Calculated properties

With SevenNet-0+D3(BJ) (machine-learned potential), we obtain for a Hg atom occupying a Ga lattice site in trigonal GaP (gallium phosphide) (space group P3m1) (1/18 substitution) a substitution energy E_sub of 1.37 eV. With LDA, we obtain for a (010) surface slab of ReTi (approximately 9 Å thick, {110} in cubic notation, with hafnium replacing the outermost titanium) an electron work function of 4.66 eV.